Calculated properties

rVV10 gives SnSe (Fmm2) (at 2 GPa) a longest distance from Se to its first shell of neighbours of 3.012 Å and a change in volume of -5.972 %. r2SCAN+rVV10 predicts that ZrSeTe (C2/m) (-1.6% uniaxial strain along [100]) has a longest distance from Se to its first shell of neighbours of 2.686 Å and a mean transverse strain of 0.347 %. r²SCAN predicts that Fr4Au4Se3S (Imm2) (at 1.5 GPa) has a longest distance from Se to its first shell of neighbours of 2.432 Å and a change in volume of -8.100 %. r²SCAN predicts that Al2SSe2 (Cc) (-1% biaxial strain in the (010) plane) has a longest distance from Se to its first shell of neighbours of 2.435 Å and a strain normal to the (010) plane of 0.577 %. HSE predicts that Li2HgSnSeTe3 (Cm) (+2.4% uniaxial strain along [010]) has a longest distance from Se to its first shell of neighbours of 2.762 Å and a mean transverse strain of -0.767 %. HSE06+D3 gives VSeBr (P21/m) (at 6 GPa) a longest distance from Se to its first shell of neighbours of 2.463 Å and a change in volume of -14.34 %. r2SCAN+D3(BJ) predicts that Hg2Te2Se3S (Cm) (-1.5% biaxial strain in the (001) plane) has a longest distance from Se to its first shell of neighbours of 2.790 Å and a strain normal to the (001) plane of 0.784 %. r²SCAN gives Y6C3Se2S (C2/m) (+0.5% biaxial strain in the (001) plane) a longest distance from Se to its first shell of neighbours of 2.910 Å and a strain normal to the (001) plane of -0.270 %. HSE gives Cu2Al2SeS3 (C2) (+1% uniaxial strain along [010]) a longest distance from Se to its first shell of neighbours of 2.458 Å and a mean transverse strain of -0.358 %. r²SCAN predicts that Be2Zn2TeSe3 (Pm) (+1% biaxial strain in the (100) plane) has a longest distance from Se to its first shell of neighbours of 2.504 Å and a strain normal to the (100) plane of -0.438 %. r²SCAN gives Cs4Pt2S2TeSe (Cm) (at 8 GPa) a longest distance from Se to its first shell of neighbours of 2.462 Å and a change in volume of -16.71 %. r2SCAN+D3(BJ) gives HgSe (Pnma) (-0.75% biaxial strain in the (100) plane) a longest distance from Se to its first shell of neighbours of 2.629 Å and a strain normal to the (100) plane of 0.791 %.